First-principles data

| Formula | Symmetry | System | Theory | Ionization potential [eV] |
|---|---|---|---|---|
| Sr2Cu2ZnO2S2 | I4/mmm | (100) slab, 6.0 Å slab | MS-PBEl | 3.61 |
| K2HfH6 (potassium hafnium hydride) | P-62m | (10-10) slab, 5.4 Å slab | WC | 3.76 |
| Cs2SeF4Cl2 | I4/m | (101) slab, 17.4 Å slab | DFT (r2SCAN) | 6.10 |
| LuBiO4 (lutetium bismuth oxide) | P2/c | (001) slab, 10.8 Å slab | HISS | 9.14 |
| CaMgP2Se6 | - | ultrathin sheet | HISS | 7.22 |
| Sb2SSeTe | C2/m | sheet, 1 layer | HSE06+D3(BJ) | 5.40 |
| SrGe2As2 | - | ultrathin sheet | DFT-PBEsol | 4.40 |
| CaHfV2O8 | I-4m2 | (100) surface, 10.5 Å film | mBEEF | 7.88 |